ωB97M-V//ωB97X-D3(BJ) gives the gas-phase dissociative electron attachment e⁻ + Ni(iPr-amd) → Ni + iPr-amd⁻ (iPr-amd: N,N'-diisopropylacetamidinato) (remark: not checked against measurements) a thermochemical threshold at 0 K of 1.41 eV.
DFT-PBEsol predicts that HfO$_2$ in the polar orthorhombic Pca2_1 phase ((001) film at +1% biaxial strain, uniform polarization reversal through the tetragonal structure) (remark: the same calculation in r2SCAN+rVV10 missed its lab check; real films switch at far lower fields) has a forward intrinsic coercive field (maximum-slope estimate from the switching path) of 17.2 MV/cm and a backward-switching intrinsic E$_c$, from the steepest gradient of the energy–polarization path of 17.0 MV/cm.